Simulation summary

carborundum [P-6m2, no. 187], (11-20) slab, slab thickness = 9.3 Å / DFT-PBEsol / E_vac − E_CBM 4.4 eV [measured: SiC (4H, P63mc): electron affinity 3.55 eV]
HfSe2, sheet / DFT-HSE06 / computed Eg 1.3 eV